Computed values

compound	symmetry	theory	result
AgLiBr4	C2/c	r²SCAN+rVV10	conduction-band effective mass along a 0.87 mₑ; electron effective mass along [010] 1.5 mₑ; m_e* (⊥ ab) 15 mₑ
TcAgLiCl6	P-31c	DFT-r2SCAN	m_e* (∥ ab) 6.5 mₑ; effective mass of electrons along the crystallographic c axis 15 mₑ
CdK2GeTe4	I-42m	r²SCAN+rVV10	m_e* (∥ ab) 0.32 mₑ; effective mass of electrons along the crystallographic c axis 0.33 mₑ
Na5MnO4	Pmn21	r²SCAN+U	conduction-band effective mass along a 5.2 mₑ; effective mass of electrons along the crystallographic c axis 14 mₑ; electron effective mass along [010] 26 mₑ